| compound | space group | case | theory | result |
|---|---|---|---|---|
| K2CaP2O6 | C2/m | - | PBEsol, with HSE06's band energies | acoustic phonon contribution to electron resistivity (to the nearest 5%) 0.00 %; electron transport relaxation time τe 8 fs; electron mobility along the highest-mobility axis (full matrix elements) 22 cm2/V·s; abs(S) at ne = 10¹⁸ cm⁻³ (same model) 410 μV K⁻¹; electron density-of-states effective mass (HSE06) 0.70 m_0; weighted electron mobility μ(m*_DOS/me)^(3/2) 11 cm2/V·s |
| chalcopyrite cadmium germanium diphosphide | - | carriers: electrons | PBEsol, with HSE06's band energies | acoustic phonon contribution to electron resistivity (to the nearest 5%) 5 %; electron density-of-states effective mass (HSE06) 0.11 m_0 |
| AgBSe2 | I-42d | - | PBEsol, with HSE06's band energies | acoustic phonon contribution to electron resistivity (to the nearest 5%) 30 %; electron transport relaxation time τe 45 fs; electron mobility along the highest-mobility axis (full matrix elements) 260 cm2/V·s; abs(S) at ne = 10¹⁸ cm⁻³ (same model) 370 μV K⁻¹; electron density-of-states effective mass (HSE06) 0.37 m_0; basal-plane electron mobility (tetragonal, trigonal or hexagonal crystal) 180 cm2/V·s |
| CdMgSe2 | P-4m2 | - | PBEsol, with HSE06's band energies | acoustic phonon contribution to electron resistivity (to the nearest 5%) 5 %; electron transport relaxation time τe 39 fs; electron mobility along the highest-mobility axis (full matrix elements) 390 cm2/V·s; abs(S) at ne = 10¹⁸ cm⁻³ (same model) 240 μV K⁻¹; electron density-of-states effective mass (HSE06) 0.17 m_0; basal-plane electron mobility (tetragonal, trigonal or hexagonal crystal) 390 cm2/V·s |
| O3-ScNaO2 | - | - | PBEsol, with HSE06's band energies | acoustic phonon contribution to electron resistivity (to the nearest 5%) 0.00 %; electron transport relaxation time τe 20 fs; electron mobility along the highest-mobility axis (full matrix elements) 38 cm2/V·s; abs(S) at ne = 10¹⁸ cm⁻³ (same model) 560 μV K⁻¹; electron density-of-states effective mass (HSE06) 2.48 m_0; basal-plane electron mobility (tetragonal, trigonal or hexagonal crystal) 38 cm2/V·s |
| 1T-platinum disulphide | - | - | PBEsol, with HSE06's band energies | acoustic phonon contribution to electron resistivity (to the nearest 5%) 50 %; electron transport relaxation time τe 92 fs; electron mobility along the highest-mobility axis (full matrix elements) 430 cm2/V·s; abs(S) at ne = 10¹⁸ cm⁻³ (same model) 460 μV K⁻¹; electron density-of-states effective mass (HSE06) 1.39 m_0; electron mobility μe parallel to the basal plane 430 cm2/V·s |
| Sn3BaO4 | P-62c | - | PBEsol, with HSE06's band energies | acoustic phonon contribution to electron resistivity (to the nearest 5%) 5 %; electron transport relaxation time τe 17 fs; electron mobility along the highest-mobility axis (full matrix elements) 55 cm2/V·s; abs(S) at ne = 10¹⁸ cm⁻³ (same model) 380 μV K⁻¹; electron density-of-states effective mass (HSE06) 0.58 m_0; basal-plane electron mobility (tetragonal, trigonal or hexagonal crystal) 55 cm2/V·s |
| SrCu2O2 | I41/amd | carriers: both | PBEsol, with HSE06's band energies | acoustic phonon contribution to electron resistivity (to the nearest 5%) 0.00 %; electron density-of-states effective mass (HSE06) 0.36 m_0 |
| Bi2OSe2 | P4/nmm | - | PBEsol, with HSE06's band energies | acoustic phonon contribution to electron resistivity (to the nearest 5%) 0.00 %; electron transport relaxation time τe 29 fs; electron mobility along the highest-mobility axis (full matrix elements) 640 cm2/V·s; abs(S) at ne = 10¹⁸ cm⁻³ (same model) 410 μV K⁻¹; electron density-of-states effective mass (HSE06) 0.81 m_0; electron mobility μe parallel to the basal plane 640 cm2/V·s |
| RbMg4As2P | P4/mmm | - | PBEsol, with HSE06's band energies | acoustic phonon contribution to electron resistivity (to the nearest 5%) 5 %; electron transport relaxation time τe 19 fs; electron mobility along the highest-mobility axis (full matrix elements) 100 cm2/V·s; abs(S) at ne = 10¹⁸ cm⁻³ (same model) 390 μV K⁻¹; electron density-of-states effective mass (HSE06) 0.44 m_0; acoustic-phonon share of the inverse hole mobility 1/μh (nearest 5%) 15 % |
| Ga3CuP2Se2 | P-4m2 | - | PBEsol, with HSE06's band energies | acoustic phonon contribution to electron resistivity (to the nearest 5%) 5 %; electron transport relaxation time τe 170 fs; electron mobility along the highest-mobility axis (full matrix elements) 1800 cm2/V·s; abs(S) at ne = 10¹⁸ cm⁻³ (same model) 230 μV K⁻¹; electron density-of-states effective mass (HSE06) 0.16 m_0; basal-plane electron mobility (tetragonal, trigonal or hexagonal crystal) 1800 cm2/V·s |
| ZnSiAsP | I2_12_12_1 | - | PBEsol, with HSE06's band energies | acoustic phonon contribution to electron resistivity (to the nearest 5%) 15 %; electron transport relaxation time τe 82 fs; electron mobility along the highest-mobility axis (full matrix elements) 520 cm2/V·s; abs(S) at ne = 10¹⁸ cm⁻³ (same model) 390 μV K⁻¹; electron density-of-states effective mass (HSE06) 0.69 m_0; weighted electron mobility μ(m*_DOS/me)^(3/2) 200 cm2/V·s |
| 2H-stannic sulfide | - | - | PBEsol, with HSE06's band energies | acoustic phonon contribution to electron resistivity (to the nearest 5%) 15 %; electron transport relaxation time τe 14 fs; electron mobility along the highest-mobility axis (full matrix elements) 65 cm2/V·s; abs(S) at ne = 10¹⁸ cm⁻³ (same model) 510 μV K⁻¹; electron density-of-states effective mass (HSE06) 1.75 m_0; electron mobility μe parallel to the basal plane 65 cm2/V·s |
| chalcopyrite cadmium silicon diphosphide | - | - | PBEsol, with HSE06's band energies | acoustic phonon contribution to electron resistivity (to the nearest 5%) 20 %; electron transport relaxation time τe 110 fs; electron mobility along the highest-mobility axis (full matrix elements) 630 cm2/V·s; abs(S) at ne = 10¹⁸ cm⁻³ (same model) 320 μV K⁻¹; electron density-of-states effective mass (HSE06) 0.36 m_0; acoustic-phonon share of the inverse hole mobility 1/μh (nearest 5%) 10 % |
| CdSc2Se4 | Fd-3m | - | PBEsol, with HSE06's band energies | acoustic phonon contribution to electron resistivity (to the nearest 5%) 0.00 %; electron transport relaxation time τe 37 fs; electron mobility along the highest-mobility axis (full matrix elements) 260 cm2/V·s; abs(S) at ne = 10¹⁸ cm⁻³ (same model) 270 μV K⁻¹; electron density-of-states effective mass (HSE06) 0.24 m_0; weighted electron mobility μ(m*_DOS/me)^(3/2) 29 cm2/V·s |
| BeLiP | P4/nmm | - | PBEsol, with HSE06's band energies | acoustic phonon contribution to electron resistivity (to the nearest 5%) 5 %; electron transport relaxation time τe 51 fs; electron mobility along the highest-mobility axis (full matrix elements) 370 cm2/V·s; abs(S) at ne = 10¹⁸ cm⁻³ (same model) 330 μV K⁻¹; electron density-of-states effective mass (HSE06) 0.42 m_0; basal-plane electron mobility (tetragonal, trigonal or hexagonal crystal) 370 cm2/V·s |
| Cs3AgSe2 | R-3c | - | PBEsol, with HSE06's band energies | acoustic phonon contribution to electron resistivity (to the nearest 5%) 0.00 %; electron transport relaxation time τe 9 fs; electron mobility along the highest-mobility axis (full matrix elements) 54 cm2/V·s; abs(S) at ne = 10¹⁸ cm⁻³ (same model) 380 μV K⁻¹; electron density-of-states effective mass (HSE06) 0.38 m_0; basal-plane electron mobility (tetragonal, trigonal or hexagonal crystal) 37 cm2/V·s |
| Zn3MgTe4 | I-42m | - | PBEsol, with HSE06's band energies | acoustic phonon contribution to electron resistivity (to the nearest 5%) 5 %; electron transport relaxation time τe 70 fs; electron mobility along the highest-mobility axis (full matrix elements) 860 cm2/V·s; abs(S) at ne = 10¹⁸ cm⁻³ (same model) 220 μV K⁻¹; electron density-of-states effective mass (HSE06) 0.14 m_0; basal-plane electron mobility (tetragonal, trigonal or hexagonal crystal) 860 cm2/V·s |
| ZnBaOTe | P6_3mc | - | PBEsol, with HSE06's band energies | acoustic phonon contribution to electron resistivity (to the nearest 5%) 5 %; electron transport relaxation time τe 23 fs; electron mobility along the highest-mobility axis (full matrix elements) 220 cm2/V·s; abs(S) at ne = 10¹⁸ cm⁻³ (same model) 280 μV K⁻¹; electron density-of-states effective mass (HSE06) 0.25 m_0; acoustic-phonon share of the inverse hole mobility 1/μh (nearest 5%) 5 % |
| Ga2SiTe | I-42d | carriers: electrons | PBEsol, with HSE06's band energies | acoustic phonon contribution to electron resistivity (to the nearest 5%) 5 %; electron density-of-states effective mass (HSE06) 0.85 m_0 |
| chalcopyrite SnBeAs2 | - | - | PBEsol, with HSE06's band energies | acoustic phonon contribution to electron resistivity (to the nearest 5%) 0.00 %; electron transport relaxation time τe 63 fs; electron mobility along the highest-mobility axis (full matrix elements) 460 cm2/V·s; abs(S) at ne = 10¹⁸ cm⁻³ (same model) 390 μV K⁻¹; electron density-of-states effective mass (HSE06) 0.68 m_0; basal-plane electron mobility (tetragonal, trigonal or hexagonal crystal) 460 cm2/V·s |
| cubic zinc telluride | - | - | PBEsol, with HSE06's band energies | acoustic phonon contribution to electron resistivity (to the nearest 5%) 5 %; electron transport relaxation time τe 89 fs; electron mobility along the highest-mobility axis (full matrix elements) 1300 cm2/V·s; abs(S) at ne = 10¹⁸ cm⁻³ (same model) 200 μV K⁻¹; electron density-of-states effective mass (HSE06) 0.12 m_0; weighted electron mobility μ(m*_DOS/me)^(3/2) 50 cm2/V·s |
| ZnMgTeSe | R3m | carriers: electrons | PBEsol, with HSE06's band energies | acoustic phonon contribution to electron resistivity (to the nearest 5%) 0.00 %; electron density-of-states effective mass (HSE06) 0.16 m_0 |
| tungsten(IV) sulfide (WS2) | R3m | - | PBEsol, with HSE06's band energies | acoustic phonon contribution to electron resistivity (to the nearest 5%) 55 %; electron transport relaxation time τe 380 fs; electron mobility along the highest-mobility axis (full matrix elements) 1600 cm2/V·s; abs(S) at ne = 10¹⁸ cm⁻³ (same model) 430 μV K⁻¹; electron density-of-states effective mass (HSE06) 0.99 m_0; acoustic-phonon share of the inverse hole mobility 1/μh (nearest 5%) 80 % |
| chalcopyrite zinc germanium diphosphide | I-42d | - | PBEsol, with HSE06's band energies | acoustic phonon contribution to electron resistivity (to the nearest 5%) 10 %; electron transport relaxation time τe 86 fs; electron mobility along the highest-mobility axis (full matrix elements) 490 cm2/V·s; abs(S) at ne = 10¹⁸ cm⁻³ (same model) 420 μV K⁻¹; electron density-of-states effective mass (HSE06) 1.01 m_0; basal-plane electron mobility (tetragonal, trigonal or hexagonal crystal) 340 cm2/V·s |
| CsCuAu2S2 | C2/m | - | PBEsol, with HSE06's band energies | acoustic phonon contribution to electron resistivity (to the nearest 5%) 0.00 %; electron transport relaxation time τe 21 fs; electron mobility along the highest-mobility axis (full matrix elements) 160 cm2/V·s; abs(S) at ne = 10¹⁸ cm⁻³ (same model) 390 μV K⁻¹; electron density-of-states effective mass (HSE06) 0.43 m_0; weighted electron mobility μ(m*_DOS/me)^(3/2) 28 cm2/V·s |
| HgAg2SiSeS3 | Cm | - | PBEsol, with HSE06's band energies | acoustic phonon contribution to electron resistivity (to the nearest 5%) 5 %; electron transport relaxation time τe 36 fs; electron mobility along the highest-mobility axis (full matrix elements) 360 cm2/V·s; abs(S) at ne = 10¹⁸ cm⁻³ (same model) 280 μV K⁻¹; electron density-of-states effective mass (HSE06) 0.20 m_0; weighted electron mobility μ(m*_DOS/me)^(3/2) 26 cm2/V·s |
| NaK2As | P6_3/mmc | - | PBEsol, with HSE06's band energies | acoustic phonon contribution to electron resistivity (to the nearest 5%) 0.00 %; electron transport relaxation time τe 50 fs; electron mobility along the highest-mobility axis (full matrix elements) 620 cm2/V·s; abs(S) at ne = 10¹⁸ cm⁻³ (same model) 260 μV K⁻¹; electron density-of-states effective mass (HSE06) 0.15 m_0; basal-plane electron mobility (tetragonal, trigonal or hexagonal crystal) 620 cm2/V·s |
| chalcopyrite SnMgAs2 | - | - | PBEsol, with HSE06's band energies | acoustic phonon contribution to electron resistivity (to the nearest 5%) 0.00 %; electron transport relaxation time τe 240 fs; electron mobility along the highest-mobility axis (full matrix elements) 4100 cm2/V·s; abs(S) at ne = 10¹⁸ cm⁻³ (same model) 170 μV K⁻¹; electron density-of-states effective mass (HSE06) 0.09 m_0; basal-plane electron mobility (tetragonal, trigonal or hexagonal crystal) 4100 cm2/V·s |
| CuAu-ordered AlGaAs2 | - | carriers: both | PBEsol, with HSE06's band energies | acoustic phonon contribution to electron resistivity (to the nearest 5%) 15 %; electron density-of-states effective mass (HSE06) 0.29 m_0; hole mobility μh along the most favorable axis, calculated with full matrix elements 260 cm2/V·s; μh ⊥ c (tetragonal, trigonal or hexagonal) 260 cm2/V·s; μh along c (tetragonal, trigonal or hexagonal) 250 cm2/V·s; weighted hole mobility μ(m*_DOS/me)^(3/2) 120 cm2/V·s |
| Be2Si2AsP3 | C2 | - | PBEsol, with HSE06's band energies | acoustic phonon contribution to electron resistivity (to the nearest 5%) 25 %; electron transport relaxation time τe 180 fs; electron mobility along the highest-mobility axis (full matrix elements) 1200 cm2/V·s; abs(S) at ne = 10¹⁸ cm⁻³ (same model) 320 μV K⁻¹; electron density-of-states effective mass (HSE06) 0.38 m_0; weighted electron mobility μ(m*_DOS/me)^(3/2) 200 cm2/V·s |
| ZnMg3O4 | Pm-3m | - | PBEsol, with HSE06's band energies | acoustic phonon contribution to electron resistivity (to the nearest 5%) 0.00 %; electron transport relaxation time τe 52 fs; electron mobility along the highest-mobility axis (full matrix elements) 290 cm2/V·s; abs(S) at ne = 10¹⁸ cm⁻³ (same model) 290 μV K⁻¹; electron density-of-states effective mass (HSE06) 0.30 m_0; weighted electron mobility μ(m*_DOS/me)^(3/2) 49 cm2/V·s |